Calculated properties

HSE06+BSE run on 8H-SiC, (0001) biaxial strain, ε = +0.5% finished: refractive index at 589 nm with excitons = 2.731; vs experiment: unstrained SiC (phase not stated): refractive index 2.65 (visible)
HSE06+BSE run on tetragonal ordered Mg0.5Zn0.5O (No. 115), (001) biaxial strain, ε = -4.5% finished: refractive index at 589 nm with excitons = 1.992
HSE06+BSE run on rhombohedral Bi2ScAlO6 (No. 146), (0001) biaxial strain, ε = +1.5% finished: refractive index at 589 nm with excitons = 2.565
HSE06+BSE run on MgAl2O4 (Cmcm), +1.5% uniaxial strain along [100] finished: refractive index at 589 nm with excitons = 1.809; vs experiment: unstrained MgAl2O4 (spinel, Fd-3m): refractive index 1.723 (at 589 nm)
HSE06+BSE run on rhombohedral Al2O3 (No. 160), +2.4% biaxial (10-10) strain at constant perpendicular cell length finished: refractive index at 589 nm with excitons = 1.857; vs experiment: unstrained Al2O3 (corundum, R-3c): refractive index 1.77 (298 K)
HSE06+BSE run on inverse spinel MgGa2O4 (Imma) finished: refractive index at 589 nm with excitons = 1.936; vs experiment: MgGa2O4 (spinel, Fd-3m): refractive index 1.88 (single crystal, at 600 nm, ellipsometry)
HSE06+BSE run on Mg4SnGe3N8 (P1) finished: refractive index at 589 nm with excitons = 2.326
HSE06+BSE run on Sc2SnO5 (Cmc21) finished: refractive index at 589 nm with excitons = 2.165
HSE06+BSE run on tetragonal Rb2CaCl2I2 (No. 139) finished: refractive index at 589 nm with excitons = 1.923
HSE06+BSE run on zincblende AlN, P = 1.5 GPa finished: refractive index at 589 nm with excitons = 2.259; vs experiment: AlN (wurtzite, P63mc) at ambient pressure: refractive index 2.15 (300 K, infrared)
HSE06+BSE run on beta-Ga2O3 finished: refractive index at 589 nm with excitons = 1.975; vs experiment: refractive index 1.93
HSE06+BSE run on rhombohedral double perovskite Ba2BiTaO6 finished: refractive index at 589 nm with excitons = 2.453
HSE06+BSE run on tetragonal GaAl2BN4 (No. 121) finished: refractive index at 589 nm with excitons = 2.295
HSE06+BSE run on trigonal Al6N5P (No. 157), (0001) biaxial strain, ε = +1.2% finished: refractive index at 589 nm with excitons = 2.442
HSE06+BSE run on zincblende BeS, [110] axis strained uniaxially by +2% finished: refractive index at 589 nm with excitons = 2.497
HSE06+BSE run on orthorhombic MgZn2S3 (No. 31) finished: refractive index at 589 nm with excitons = 2.432
HSE06+BSE run on hexagonal LuSH (No. 187) finished: refractive index at 589 nm with excitons = 3.100
HSE06+BSE run on monoclinic Ge2N2O (No. 9) finished: refractive index at 589 nm with excitons = 2.112; vs experiment: Ge2N2O (phase not stated): refractive index 1.8 (film, GeO2 layer nitrided by long ammonia anneal)
HSE06+BSE run on tetragonal ordered BaGe0.5Si0.5N2 (No. 82) finished: refractive index at 589 nm with excitons = 2.518
HSE06+BSE run on YSbO4 (P21/c) finished: refractive index at 589 nm with excitons = 2.013
HSE06+BSE run on tetragonal AlB3N4 (No. 115), (001) biaxial strain, ε = +2.4% finished: refractive index at 589 nm with excitons = 2.168
HSE06+BSE run on BaHCl2 (P2/m) finished: refractive index at 589 nm with excitons = 1.894
HSE06+BSE run on rocksalt BaO (No. 225) finished: refractive index at 589 nm with excitons = 2.156; vs experiment: refractive index 1.9841 (cubic, single crystal, at 589 nm, 298 K)
HSE06+BSE run on tetragonal Cs2CaCl2I2 (No. 139), [100] axis strained uniaxially by +1.5% finished: refractive index at 589 nm with excitons = 1.921